Calculated properties

- hcp gold, +1.6% biaxial strain in the (11-20) plane: PET-OMat-S (machine-learned potential) lowest optical-branch frequency at the BZ center (negative for an imaginary mode) 24.63 1/cm
- willemite-II trisilicon tetranitride, +2% biaxial strain in the (001) plane: PBE lowest optical-branch frequency at the BZ center (negative for an imaginary mode) 270.5 1/cm, mean clamped-ion dielectric constant 4.751 [expt.: unstrained Si3N4 (amorphous): electronic permittivity = 3.8]
- Hg2SeTe (P-4m2): PBE lowest optical-branch frequency at the BZ center (negative for an imaginary mode) 14.89 1/cm
- Na2PtO2 (Immm), +0.5% uniaxial strain along [001]: PBE lowest optical-branch frequency at the BZ center (negative for an imaginary mode) 118.2 1/cm, mean clamped-ion dielectric constant 4.441, long-wavelength index of refraction (isotropic average) 2.107
- Ge7Si3 (R3m): PET-OMat-S (machine-learned potential) lowest optical-branch frequency at the BZ center (negative for an imaginary mode) 49.35 1/cm
- SnSi3Ge4 (P-43m): LDA lowest optical-branch frequency at the BZ center (negative for an imaginary mode) 67.33 1/cm
- Mg2AsCl (R3m): PET-OMat-S+D3(BJ) (machine-learned potential) lowest optical-branch frequency at the BZ center (negative for an imaginary mode) 62.14 1/cm
- HfSi$_4$C$_5$ (P3m1): PET-MAD-S 1.6 (machine-learned potential) lowest optical-branch frequency at the BZ center (negative for an imaginary mode) 56.11 1/cm